Computed values

| Crystal | Symmetry | Method | Remark | Enthalpy of formation [eV/atom] |
|---|---|---|---|---|
| TaNbSe8 | P422 | LDA | doubtful: it includes the strain energy of another functional's geometry | -0.56 |
| AgCu2Sn3S8 | R-3m, No. 166 | PBEsol | - | -0.36 |
| Cr6AgSe8 | R-3 | PBEsol | - | -0.42 |
| Ir4Ni3 | I4/mmm, No. 139 | SOGGA | doubtful: it includes the strain energy of another functional's geometry | 0.04 |
| Ge2Sb4SeTe7 | Pm | LDA | doubtful: it includes the strain energy of another functional's geometry | -0.10 |
| YIr3Si2 | P6/mmm | RPA@r2SCAN | - | -0.91 |
| ZrBi2Li2O4Se2 | I4/mmm, No. 139 | HSE06+D3(BJ) | doubtful: it includes the strain energy of another functional's geometry | -1.83 |
| Ba3Ta2O3S4 | P63 | PBEsol | - | -2.22 |